| crystal | space group | theory | calculated bandgap energy [eV] |
|---|---|---|---|
| ordered AlP0.5As0.5 | No. 156 | r2SCAN+D3(BJ) | 2.07 |